DFT results

compound & symmetry & theory & mh* (harmonic average over directions) [m_e] \\
\hline
Ca₄S₃O & Pm3̄m, No. 221 & LDA & 0.627 \\